Calculated properties

1. 4H-carborundum, substitutional vanadium on the silicon site adjacent to substitutional chlorine on the carbon site, 4H polytype, charge 0, spin 1, on the quasi-cubic site of C and the quasi-cubic site of Si, about Cs symmetry, nucleus: Si with 4 C at 1.84 to 1.90 Å, 3.17 Å from the atom with the most spin, mean of 2 alike: DD-PBE0 on HSE06 geometries (remark: the isotropic part lacks core polarization) Fermi-contact hyperfine coupling a for silicon-29 -6.65 MHz, axial component b of the ²⁹Si hyperfine tensor (A∥ = a + 2b) -0.59 MHz